Calculated properties

LiAcSbH (P3m1) | DD-r²SCANH with spin-orbit coupling | calculated VBM–CBM gap 2.12 eV
SrGa2Br5F (P2_12_12_1, no. 19) | DFT (r2SCAN) | calculated VBM–CBM gap 4.02 eV
CuHgAlBr6 (C2, no. 5) | hybrid DFT (HSE06) | calculated VBM–CBM gap 2.56 eV
SrPtCd (P-62m, no. 189) | DFT-LDA | calculated VBM–CBM gap 0.00 eV
MgP2O6 (C2/c) | DFT (r2SCAN) | calculated VBM–CBM gap 6.70 eV
RbLaO2 (R-3m, no. 166) | DD-r²SCANH with spin-orbit coupling | calculated VBM–CBM gap 6.02 eV
CsTiTcAs2 (I-4m2) | DFT (r2SCAN) | calculated VBM–CBM gap 0.00 eV
Rb(AsF3)(BF4) (P1, no. 1) | hybrid DFT (HSE06) | calculated VBM–CBM gap 7.82 eV
LuFe2Si2 (I4/mmm, no. 139) | DFT (PBEsol) | calculated VBM–CBM gap 0.00 eV
NaLi2VO4 (I-42m, no. 121) | DFT (r2SCAN) | calculated VBM–CBM gap 4.19 eV
MgHg2ZnS4 (I-42m, no. 121) | hybrid DFT (HSE06) | calculated VBM–CBM gap 1.82 eV
PbBi2O4 (I4/mmm, no. 139) | r²SCAN+rVV10 | calculated VBM–CBM gap 0.31 eV
lead hydroxide (Pb(OH)2) (Fdd2, no. 43) | hybrid DFT (HSE06) | calculated VBM–CBM gap 4.67 eV
samarium vanadate (SmVO4) (Ia-3d, no. 230) | DFT (r2SCAN) (remark: 4f levels left out) | calculated VBM–CBM gap 2.94 eV
Li4BaSb2 (P6_3/mmc, no. 194) | hybrid DFT (HSE06) | calculated VBM–CBM gap 1.15 eV
Na5TaO5 (C2/c) | DD-r²SCANH with spin-orbit coupling | calculated VBM–CBM gap 6.02 eV